Computed values

* rhombohedral lead indium tantalate (Pb$_{2}$InTaO$_{6}$) (space group R3): r²SCANh average volume per atom 13.8 Å^3/atom
* orthorhombic BaCuFeS$_{3}$ (space group C222$_{1}$), transition: Néel: r²SCAN fit to orders, mean field MFA antiferromagnetic transition temperature T_N by energy-mapping analysis 1032 K
* tetragonal ScCr$_{4}$Fe$_{8}$ (space group I4/mmm): GGA-PBEsol formation enthalpy -0.03 eV atom⁻¹
* cubic ZrRhSb (space group F-43m): HSE06 calculated smallest valence-to-conduction band separation at the same k-point 2.48 eV
* orthorhombic Sc$_{3}$NiCuSi (space group Amm2), nonmagnetic calculation: r²SCAN formation enthalpy -0.52 eV atom⁻¹
* hexagonal MnNiAs (space group P6$_{3}$mc): r²SCAN net spin moment 1.35 μB/atom
* V2WCl7 (space group Cm): r²SCAN+U formation enthalpy -1.32 eV atom⁻¹
* cubic MnPd$_{3}$N (space group Pm-3m): r²SCAN formation enthalpy 0.02 eV atom⁻¹